Calculated properties

Q: What does r2SCAN ΔSCF give for an O atom (neighbours Ga at 1.91 Å (which has 4 O), Ga at 1.95 Å (4 O), Ga at 2.05 Å (5 O), Ga at 2.23 Å (5 O); 2.84 Å from the defect) at an O vacancy with one H 2.1 Å away (charge -1; as H on metal; the missing O was bonded to 3 Ga; the metals nearest to the vacant site are Ga at 1.7 Å, In at 1.7 Å, Ga at 2.7 Å, Ga at 3.3 Å and Ga at 3.4 Å) in amorphous In-Ga-O with In:Ga = 1:1 (remark: not checked against measurements; a learned potential made the glass; metals trap two of the electrons, and in HSE06 such forms are almost never as stable as charge +1; includes a lasting rearrangement of the glass; without the cell's charged background, about 0.2 eV higher per unit of positive charge)?
A: The O 1s binding energy relative to the average for oxygen in the defect-free film is 1.25 eV.

Task: estimate the LDA result for cubic zinc-blende ZnO with 8.33% of the cations substituted by Na and 8.33% by Y (stress-free, one quasi-random Zn40Na4Y4O48 cell) (remark: not checked against measurements).
Answer: energy referenced to the wurtzite polymorph 15.2 meV per formula unit

Q: What does r2SCAN with semicore states give for an O atom (bonded to 2 In, 1 Ga and 1 Zn at 1.85 to 2.56 Å) in amorphous oxide with a metal composition of In:Ga:Zn = 2:1:2 (defect-free, quenched sample 7) (remark: such values missed their lab check; a learned potential made the glass)?
A: The ¹⁷O quadrupole coupling constant (C_Q) is 3.42 MHz.

Task: estimate the HSE06 ΔSCF on r2SCAN geometries result for an O atom (neighbours Zn at 1.87 Å (which has 4 O), Zn at 1.93 Å (4 O), Zn at 1.93 Å (4 O), In at 2.29 Å (4 O); 2.53 Å from the defect) at an O vacancy with one H 2.8 Å away (charge -1; as H on metal; the missing O was bonded to 1 In, 1 Ga and 2 Zn; the metals nearest to the vacant site are Ga at 1.5 Å, In at 1.8 Å, Zn at 2.7 Å, Zn at 2.9 Å and Zn at 3.0 Å) in amorphous oxide with a metal composition of In:Ga:Zn = 3:1:2 (remark: not checked against measurements; a learned potential made the glass; it may ionize in a larger cell; metals trap two of the electrons, and in HSE06 such forms are almost never as stable as charge +1; without the cell's charged background, about 0.2 eV higher per unit of positive charge).
Answer: O 1s binding energy relative to the average for oxygen in the defect-free film -0.49 eV

Task: estimate the HSE06-D3(BJ)//r2SCAN+rVV10 result for the reaction O-H* + Sn(hmds)2 → O-Sn(hmds)* + SiMe3(NHSiMe3) (first ligand exchange; hmds = bis(trimethylsilyl)amido) on hydroxylated rutile SnO$_{2}$(110) with 4.7 terminal OH and 4.7 μ-OH per nm² (1.29 nm² cell) (remark: not checked against measurements; sensitive to the slab's thickness).
Answer: adsorption energy prior to reaction, negative for binding -1.34 eV and ΔE$_{rxn}$ from the separated reactants to the separated products, at the most favourable site found -1.68 eV

Task: estimate the HSE06 result for C on O's site next to Ga on Hf's site in HfZrO4 (Pc) (polar orthorhombic phase, Hf and Zr in alternate (001) planes, charge 0, spin 1/2, on the O site with 2 Hf and 1 Zr at a mean 2.11 Å, about C1 symmetry, nucleus: O with 1 C at 1.44 Å, 1 Hf at 2.11 Å and 2 Zr at 2.24 to 2.83 Å, 1.44 Å from the atom with the most spin) (remark: this charge is never the stable one).
Answer: principal component of A(¹⁷O) with the smallest absolute value 5.15 MHz, intermediate-magnitude principal value of the ¹⁷O hyperfine tensor 7.41 MHz, largest-magnitude principal value of the ¹⁷O hyperfine tensor -30.3 MHz and A$_{iso}$^core(¹⁷O) 8.59 MHz

Task: estimate the HSE06 (partly with r2SCAN force constants) + T-matrix and Boltzmann transport result for ruthenium substituting for carbon (Ru$_{C}$) in 4H-silicon carbide (P6$_{3}$mc) (4H polytype, quasi-cubic (k) C site, neutral, 1e20 defects/cm³, 300 K, relaxation-time approximation) (remark: the same calculation in r2SCAN missed its lab check; from a small supercell, whose images affect the defect strongly; rough, as it relaxed to another structure than r2SCAN's; that move may be an artifact of one k-point).
Answer: ν at 50% cumulative κ$_{L}$ 2.1 THz and phonon MFP at 50% thermal conductivity accumulation 1500 nm

Task: estimate the DD-RSH-CAM result for iridium substituting for niobium (Ir$_{Nb}$) in ζ-niobium(V) oxide (remark: spin-orbit coupling matters here, and is left out; less sure for a partly filled d or f shell; a charge may not be stable).
Answer: E(-2/-1) - E$_{VBM}$ 2.81 eV and E$_{CBM}$ - E(-2/-1) 2.01 eV

Q: What does r2SCAN-D4/SMD//B3LYP-D4 give for Si–H hydrolysis of SiH$_{3}$-H (aqueous, NH$_{3}$-assisted) (3 further explicit waters, etchant at 1 mol/L, an alternative to the lowest path found, associative path) (remark: this method missed its lab check)?
A: The activation free energy at 25 °C (largest rise from the reactants or any earlier minimum) is 75.0 kJ mol⁻¹.

Task: estimate the B3LYP-D4/C-PCM result for aqueous-phase Si–N bond scission in the SiCN cluster model Si(CH$_{3}$)$_{2}$(NH$_{2}$)-NHSiH$_{3}$ by HF in the presence of H$_{3}$PO$_{4}$ (3 further explicit waters, etchant at 1 mol/L, its parts already together, associative path) (remark: this method missed its lab check; ωB97M-V's Si-N barriers are far below those from measured etch rates).
Answer: Gibbs free energy increase at 25 °C between the two points that define the ωB97M-V barrier 40.5 kJ mol⁻¹

Q: What does LAK on r2SCAN geometries give for an O atom (bonded to 1 In and 2 Ga; 1.88 Å from the defect) at interstitial H (charge +1; as a hydroxyl; nearest metals Zn at 2.6 Å, Ga at 2.8 Å, In at 2.8 Å, In at 2.8 Å and Ga at 2.9 Å) in amorphous In-Ga-Zn oxide (In:Ga:Zn = 2:1:3) (remark: such values missed their lab check; a learned potential made the glass; includes a lasting rearrangement of the glass)?
A: The ¹⁷O quadrupole coupling constant (C_Q) is 3.96 MHz.

Task: estimate the G0W0@ωB97X-D3(BJ)//ωB97X-D3(BJ) result for gaseous SiH2(tBu) (name: (tert-butyl)dihydridosilicon) (remark: not checked against measurements).
Answer: E$_{B}$ of occupied level 13 (numbered from the HOMO, degenerate levels grouped) 18.7 eV, E$_{B}$ of occupied level 14 (numbered from the HOMO, degenerate levels grouped) 18.9 eV, E$_{B}$ of occupied level 15 (numbered from the HOMO, degenerate levels grouped) 22.4 eV and E$_{B}$ of occupied level 16 (numbered from the HOMO, degenerate levels grouped) 25.5 eV

Q: What does PBEsol ΔSCF on r2SCAN+rVV10 geometries give for a surface Ga atom (bonded to 5 O, and to N of the adsorbate; 1.7 Å below the adsorbate-free surface's top heavy atom) beside the adsorbed product of the step O-H* + Zr(NMe2)4 → O-Zr(NMe2)3* + HNMe2 on (010) β-Ga$_{2}$O$_{3}$ hydroxylated to 5.8 bridging and 5.8 terminal OH/nm² (coverage 0.73 per nm²) (remark: its lab check passed, but had no case like this; the product may have lower forms)?
A: The Ga 2p3/2 core-level shift with respect to the substrate line is -0.42 eV.

Q: What does r2SCAN+rVV10 give for a shorted capacitor of polar (Pca21) Hf0.5Zr0.5O2 (001) between NbN(110) electrodes (8 cation planes thick, ordered alloy, rock-salt NbN strained to fit the film, abrupt single-domain model, polarization counted from cubic fluorite) (remark: this method missed its lab check; includes any change in the interface's bonding)?
A: The n-type SBH difference between polarization states (away from minus toward the electrode) is 1.55 eV and the effective screening length of the metal–ferroelectric interface is 0.210 Å.

Q: What does PBE0-D3(BJ)/SMD//B3LYP-D4 with no outer waters give for the aqueous conversion of [Ce(C4H4O6)(OH)(H2O)5] (distorted pentagonal bipyramidal, doublet, ligand bound by 1 carboxyl O, protonated at alcohol O ×2) to [Ce(C4H4O6)(OH)(H2O)3] (pentagonal bipyramidal, doublet, ligand bound by 1 alcohol OH and 2 carboxyl O, protonated at alcohol O and coordinated alcohol O) (balanced by liquid water; ligand, in any protonation state: L-tartrate) (remark: not checked against measurements)?
A: The ΔG⦵ at 25 °C is -4.2 kJ mol⁻¹.

Q: What does r2SCAN+rVV10//rev-vdW-DF2 give for the reaction NiCp(NO)* → Ni(NO)* + (Cp)* on Ni(111) (remark: this method puts whole depositions too far uphill; a ligand is bound by another atom than usual)?
A: The reaction energy for separately adsorbed reactants and products is -0.04 eV.